| crystal | space group | case | functional | remark | result |
|---|---|---|---|---|---|
| gaseous Si(allyl)Cl3 | - | name: (allyl)trichlorosilane | B2GP-PLYP-D3(BJ)//ωB97X-D3(BJ) | not checked against measurements | IP_vert 9.79 eV; adiabatic ionization potential 9.20 eV; adiabatic electron affinity 0.34 eV; vertical electron detachment energy of the anion 2.56 eV |
| Mo(PF₃)₄* dissociation to Mo(PF₃)₃* and PF₃* on the silicon-terminated hexagonal MoSi₂(10-11) surface | - | - | harmonic transition-state theory on r²SCAN+rVV10//rev-vdW-DF2 | the same calculation in rev-vdW-DF2 missed its lab check on barriers | decadic logarithm of the forward rate coefficient in s⁻¹ at 200 °C 5.7; decadic logarithm of the forward rate coefficient in s⁻¹ at 300 °C 6.9; decadic logarithm of the forward rate coefficient in s⁻¹ at 400 °C 7.8; base-10 logarithm of the per-site reverse rate constant in s⁻¹ at 300 °C and unit coverages -6.5 |
| surface-bound Al(N(CH₃)₂)Cl₂ on Al₃Ta (110), Al-terminated | - | - | r²SCAN+rVV10//rev-vdW-DF2 | the same calculation in rev-vdW-DF2 missed its lab check on binding energies | harmonic free energy of adsorption at 10 Pa and 200 °C -1.47 eV; harmonic free energy of adsorption at 10 Pa and 300 °C -1.18 eV; harmonic free energy of adsorption at 10 Pa and 400 °C -0.90 eV |
| alpha-quartz silicon dioxide | P3₂21, no. 154 | C-Sn pair (C(O)–Sn(Si)), charge -1, spin 1/2, about C1 symmetry, nucleus: O with 2 Si at 1.60 to 1.61 Å, 2.86 Å from the atom with the most spin | PBEsol on HSE06 geometries | - | isotropic part of the ¹⁷O hyperfine tensor -6.99 MHz; anisotropic part b of the ¹⁷O hyperfine interaction (A∥ = a_iso + 2b) -1.96 MHz; quadrupolar coupling constant χ of oxygen-17 -5.45 MHz; atomic spin population (Voronoi partitioning) 0.015 electrons |